{"formula": "SrCu2Cl6", "sg": "P-1", "xc": "r2SCAN+rVV10", "density [g/cm³]": 3.14, "energy above competing phases [meV/atom]": 81, "cohesive energy [eV/atom]": 3.44}
{"formula": "Ba2 Ca1 O6 Os1", "sg": "No. 225", "xc": "r2SCAN", "density [g/cm³]": 6.82, "energy above competing phases [meV/atom]": -63, "cohesive energy [eV/atom]": 5.67, "states at Fermi level [per eV per atom]": 0.52}
{"formula": "B1 Bi1 O3", "sg": "No. 167", "xc": "r2SCAN", "density [g/cm³]": 6.82, "energy above competing phases [meV/atom]": 17, "cohesive energy [eV/atom]": 5.37}
{"formula": "PtTl2", "sg": "I4/mcm", "xc": "r2SCAN", "density [g/cm³]": 14.80, "energy above competing phases [meV/atom]": 20, "cohesive energy [eV/atom]": 3.39, "states at Fermi level [per eV per atom]": 0.36}